When Cu substituting for Ir in Zr2IrCo3 (R-3m) (1 in 4) is calculated with r2SCAN (remark: doubtful: two programs disagree under PBEsol), the total magnetic moment per cell is 14.68 μ_B.